First-principles data

Calculations on the initial uptake of (2,4-dimethylpentadienyl)(ethylcyclopentadienyl)ruthenium with no inhibitor on bare (001)-oriented C54 TiSi2 compared to amorphous SiO2 having 4.1 OH sites per square nanometer (precursor at 10 Pa) with transition-state theory on r2SCAN+rVV10 (no better than guessing on published processes) (remark: this method missed its lab check on sticking probabilities; first steps on ideal surfaces, not a film's selectivity; one patch of a glass that a learned potential made; the slab has a lower form; this approach missed its lab check on selectivity; uptake on SiO2 is rough; uptake on TiSi2(001) may be too high) yield a log10 of the uptake rate on TiSi2(001) over that on SiO2 (250 °C) of 7.1 and a log10 of the uptake rate on TiSi2(001) over that on SiO2 (350 °C) of 5.8.